Computed values

the reaction CoH(PF3)* → CoH* + PF3* on Co(0001) by RPBE//rev-vdW-DF2 (remark: this method puts whole depositions too far uphill; a ligand is bound by another atom than usual) => reaction energy (each species adsorbed separately) -0.05 eV
SiH<sub>3</sub>SiH<sub>2</sub>SiH<sub>2</sub>* → SiH<sub>2</sub>SiH<sub>2</sub>* + SiH<sub>3</sub>* on Ru/Si-terminated RuSi(110) with the CsCl structure by RPBE//rev-vdW-DF2 (remark: not checked against measurements; an adsorbate has partly split; a bond is so stretched that an adsorbate may be little more than its pieces) => reaction energy (each species adsorbed separately) 0.02 eV
the reaction CH2* → CH* + H* on Al/Co-terminated CoAl(110) by r2SCAN+rVV10//rev-vdW-DF2 (remark: not checked against measurements; the slab's lower magnetic state isn't used) => reaction energy (each species adsorbed separately) -0.65 eV
MoOBr<sub>2</sub>(a) → MoOBr(a) + Br(a) on the Mo(111) facet by rev-vdW-DF2 (remark: this method puts whole depositions too far uphill) => reaction energy (each species adsorbed separately) -0.28 eV
hydrogenated silicon nitride glass (SiN:H, H atomic fraction 20%) represented by Si<sub>44</sub>N<sub>62</sub>H<sub>26</sub>, reaction Si-N + H2 → Si-H + H-N of one molecule with one Si-N bond, representative scissile bond of 1.8 Å, attacked Si center 4-fold coordinated by N, departing N 3-fold by Si, angled 113° and 140° from that bond by PBE0-D3(BJ) on r2SCAN+rVV10 geometries (remark: the same calculation in r2SCAN+rVV10 missed its lab check on reaction energies; the glass is a bond-switching model) => reaction energy (from the free gas and the empty glass, negative if favourable) 0.96 eV
methylated amorphous SiO<sub>2</sub> with 2.8 Si-CH<sub>3</sub>/nm² and 1.4 OH/nm² (model of SiOCH), reaction O-H* + Hf(MeCp)2Me2 → O-Hf(MeCp)2Me* + CH4 (Hf(MeCp)2Me2 = dimethylbis(methylcyclopentadienyl)hafnium), lateral cell area: 1.45 nm² by r2SCAN+rVV10 (remark: not checked against measurements; one patch of a glass that a learned potential made; the slab may have a lower form) => reaction energy (from the separated reactants to the adsorbed products) -2.78 eV, reaction energy (from the separated reactants to the separated products) -2.62 eV, desorption energy of the gaseous product 0.15 eV
reaction Rh(Cp)* → Rh* + (Cp)* on Rh(211) by r2SCAN+rVV10//rev-vdW-DF2 (remark: this method puts whole depositions too far uphill; the slab's lower magnetic state isn't used) => reaction energy (each species adsorbed separately) 0.14 eV
the reaction OH* → H* + O* on Ru(0001) by rev-vdW-DF2 (remark: not checked against measurements) => reaction energy (each species adsorbed separately) -0.73 eV
surface-fluorinated monoclinic HfO<sub>2</sub>(-111) (F coverage: 18.3 atoms/nm²), ligand transfer F* + BCl3 → Cl* + BFCl2, which hands Cl to a top Hf atom (originally bonded to 5 F and 3 O), lateral cell area of 1.31 nm² by ωB97M-V//r2SCAN+rVV10 (remark: not checked against measurements; a surface atom is also pulled from its site; the starting site has a lower form; the surface is metastable, as it has a lower form) => reaction energy (from the separated reactants to the adsorbed products, before desorption) -0.14 eV
Cu2O(100) with 5.6 bridging OH per nm² (a model of copper's native oxide), reaction O-H* + RuCpEt(CO)2 → O-Ru(C5H5)(CO)2* + C2H6 (RuCpEt(CO)2 = dicarbonyl(cyclopentadienyl)(ethyl)ruthenium), 1.43 nm² cell by HSE06-D3(BJ)//r2SCAN+rVV10 (remark: not checked against measurements) => reaction energy (from the separated reactants to the adsorbed products) -0.68 eV, reaction energy (from the separated reactants to the separated products) -0.59 eV, desorption energy of the gaseous product 0.09 eV
reaction Ir(C2H4)(Cp)* → Ir(Cp)* + C2H4* on Ir(211) by rev-vdW-DF2 (remark: this method puts whole depositions too far uphill) => reaction energy (each species adsorbed separately) -0.91 eV
the reaction TaBr3* → TaBr2* + Br* on Al-terminated Al3Ta(110) by optB88-vdW//rev-vdW-DF2 (remark: this method puts whole depositions too far uphill) => reaction energy (each species adsorbed separately) -0.09 eV
NiSi(010) surface step SiHF<sub>3</sub>(ad) → SiHF<sub>2</sub>(ad) + F(ad) (Ni/Si-terminated, cell edges b < a < c) by rev-vdW-DF2 (remark: not checked against measurements) => reaction energy (each species adsorbed separately) -0.58 eV
(2×1)-reconstructed Si(100) carrying one Cl on every dimer atom, etch step (*Si)SiCl3 + HCl(g) → *SiH + SiCl4(g) (HCl breaking the last Si-Si back bond; once the site has reacted with 2 HCl), lateral cell area of 1.18 nm² by HSE06-D3(BJ)//r2SCAN+rVV10 (remark: not checked against measurements; includes the strain of a crowded layer; other bonds change too) => reaction energy (from the separated reactants to the separated products) -1.26 eV, reaction energy (from the separated reactants to the adsorbed products, before desorption) -1.78 eV, desorption energy of the gaseous product 0.52 eV
reaction Al(dmap)(CH3)* → Al(dmap)* + CH3* on Al-terminated θ-CuAl2(001), dmap: 1-dimethylamino-2-propoxide by r2SCAN+rVV10//rev-vdW-DF2 (remark: this method puts whole depositions too far uphill) => reaction energy (each species adsorbed separately) 0.30 eV
surface reaction SiHF<sub>3</sub>_ads → SiF<sub>3</sub>_ads + H_ads on CoSi(100), Co/Si termination by rev-vdW-DF2 (remark: not checked against measurements) => reaction energy (each species adsorbed separately) -0.02 eV
a-WO<sub>3</sub> with 4.1 OH/nm² (W native oxide model), reaction MoCl5 → MoCl4* + Cl*, lateral cell area: 1.46 nm² by rev-vdW-DF2//r2SCAN+rVV10 (remark: not checked against measurements; one patch of a glass that a learned potential made) => reaction energy (from the separated reactants to the adsorbed products) -0.87 eV
bare C54-TiSi2(001), reaction MoCl5 → MoCl4* + Cl* at a full inhibitor layer of trimethoxy(propyl)silane (bound by Si(nPr)(OMe)3 → SiC5H13O2* + CH3O*; 1.3 per nm²), less one molecule per cell,, 1.57 nm² cell by rev-vdW-DF2//r2SCAN+rVV10 (remark: not checked against measurements; the slab has a lower form) => reaction energy (from the separated reactants to the adsorbed products) -7.65 eV
a-Si<sub>3</sub>N<sub>4</sub> with 4.3 NH<sub>2</sub>/nm² and 4.3 NH/nm², reaction [C4H11N]* + MoO2Cl2 → [C4H11N]·MoO2Cl2 at a full inhibitor layer of butylamine (bound by BuNH2 → C4H11N*; 1.7 per nm²), lateral cell area: 1.16 nm² by r2SCAN+rVV10 (remark: not checked against measurements; its edge-sharing tetrahedra may be unusually reactive; one patch of a glass that a learned potential made; the slab has a lower form) => reaction energy (from the separated reactants to the adsorbed products) -1.55 eV, reaction energy (from the separated reactants to the separated products) -0.37 eV
a-SiC:H (42 at.% H, Si<sub>40</sub>C<sub>44</sub>H<sub>60</sub>), reaction Si-H + H2 → Si-H + H2 of one molecule with one Si-H bond, one representative 1.5 Å bond, attacked Si coordinated by 1 H and 3 C, leaving H by 1 Si by rev-vdW-DF2 on r2SCAN+rVV10 geometries (remark: the same calculation in r2SCAN+rVV10 missed its lab check on reaction energies; the glass is a bond-switching model; an exchange, so it measures only a rearrangement of the glass) => reaction energy (from the free gas and the empty glass, with the by-product removed to the gas, negative if favourable) 0.00 eV
SiH<sub>3</sub>OCH(CH<sub>2</sub>N(CH<sub>3</sub>)<sub>2</sub>)(CH<sub>3</sub>)* → SiH<sub>2</sub>OCH(CH<sub>2</sub>N(CH<sub>3</sub>)<sub>2</sub>)(CH<sub>3</sub>)* + H* on the Ni-terminated δ-Ni<sub>2</sub>Si(100) surface (b < a < c) by r2SCAN+rVV10//rev-vdW-DF2 (remark: not checked against measurements) => reaction energy (each species adsorbed separately) -0.07 eV
clean InN(10-10) surface, reaction Sc (adatom) + In (top layer) → Sc (top layer) + In (adatom) (an adatom's exchange into the top layer), 1.61 nm² slab cell by r2SCAN+rVV10 (remark: not checked against measurements) => reaction energy -1.67 eV
the reaction W(C2H5)F2* → WF2* + C2H5* on W(110) by optB88-vdW//rev-vdW-DF2 (remark: this method puts whole depositions too far uphill) => reaction energy (each species adsorbed separately) -0.27 eV
the reaction chain-C6* → CCCC* + C2* on Si-terminated NiSi2(111), chain-C6: a chain of bare carbon atoms by r2SCAN+rVV10//rev-vdW-DF2 (remark: not checked against measurements; the surface itself rearranges) => reaction energy (each species adsorbed separately) 1.03 eV